Simulation summary

| Formula | Space group | System | Theory | Remark | Result |
|---|---|---|---|---|---|
| Mo2TaW5 | Pm | bismuth atom occupying a tungsten lattice site (next to 2 Mo and 6 W), on 1 of 20 sublattice sites | r2SCAN | - | density of states within about 0.4 eV of the Fermi level 0.434 states/eV per atom |
| Hg6O7Si2 | - | zinc atom occupying a mercury lattice site (site 2 of 2) in a sheet, doped with 8.33% zinc | PBEsol | - | ionization energy 5.71 eV |
| (0 1 0) Ge2SSnTe2 surface | Cm | t_film = 6.3 Å | HSE06@PBE | - | ionization energy 4.97 eV |
| As5Ga6P | P3m1 | - | r2SCAN | doubtful: it includes the strain energy of another functional's geometry | formation energy -0.45 eV/atom |
| NbSTe | R3m | 2D sheet, 3-layer slab | PBE+D3(BJ) | - | mean distance to the nearest neighbour 2.577 Å; height between the outermost atoms 16.21 Å; mean spacing of the layers 6.403 Å |
| AgAu | R-3m | neutral antisite silver on the gold sublattice, 32-atom host supercell | PBE | doubtful | density of states within about 0.4 eV of the Fermi level 0.282 states/eV per atom |
| Ge5N16Si7 | P1 | aluminum atom occupying a germanium lattice site (site 1 of 5), on 1 of 5 sublattice sites | r2SCAN | doubtful: the moment doesn't fit the electron count, so bands are partly filled on this k-mesh | net spin moment of the cell 0.500 μB; largest spin moment on one atom 0.130 μB |
| In3GaAs2Sb2 | R3m | neutral As-on-In antisite (next to 3 As and 1 Sb), 32-atom cell | AM05 | - | computed gap between filled and empty levels 0.000 eV |
| (1 1 0) Ca3H2Sn surface | Cmcm | t_film = 6.9 Å | PET-OMat-S (machine-learned potential) | - | surface energy 0.57 J/m2 |
| (0 0 1) rock salt NY surface | Fm-3m | t_film = 14.6 Å | PBEsol | - | ionization energy 3.28 eV |
| GeMg2P6Si2Zn | Cm | - | SevenNet-l3i5 (machine-learned potential) | - | transverse speed of sound in a polycrystal 2.555 km/s; elastic Debye temperature 307.7 K |
| Zr4CAs4 | I4/mmm | (100) surface, 9.3 Å film | PBEsol | - | electron affinity 4.21 eV |
| (1 1 0) CoFe2Ni surface | P4/mmm | t_film = 8.1 Å | PW91 | doubtful: it includes the strain energy of another functional's geometry | surface energy 1.84 J/m2 |
| MnFePdNi | Ama2 | - | PET-OMat-S (machine-learned potential) | - | formation energy -0.03 eV/atom |
| C3PbSi2 | P63mc | boron atom occupying a carbon lattice site (next to 1 Si), on 1 of 18 sublattice sites | HSEsol | doubtful: the moment doesn't fit the electron count, so bands are partly filled on this k-mesh | computed widest gap near the Fermi level 0.206 eV; computed gap between filled and empty levels 0.000 eV; net spin moment of the cell 0.555 μB; largest spin moment on one atom 0.096 μB |
| (1 1 1) Si surface | - | 12.6 Å layer with hydrogen surface passivation | r2SCAN | - | electron affinity 3.70 eV |